Computed values

NaSrP (Pnma) was studied in DFT-r2SCAN, where its magnetization M equals 0.00 Bohr magnetons per atom.

YTiSbO6 (P312) was studied in DFT-HSE06, where its magnetization M equals 0.00 Bohr magnetons per atom.